Simulation summary

Crystal  System  Method  Remark  Change from the bulk in the spacing between cation layers 1 and 2 (counted from the surface, mean of both faces) [%]  Change from the bulk in the spacing between cation layers 2 and 3 (counted from the surface, mean of both faces) [%]  Change from the bulk in the spacing between cation layers 3 and 4 (counted from the surface, mean of both faces) [%]  Change from the bulk in the spacing between cation layers 4 and 5 (counted from the surface, mean of both faces) [%]
free-standing (-101) slab of monoclinic (P21/c) Hf0.5Zr0.5O2 with 8 cation layers  Hf/Zr alternating plane by plane, after adsorption of 5 H2O per side per 35 Å² cell  r2SCAN+rVV10  not checked against measurements  -4.8  2.6  0.3  -0.3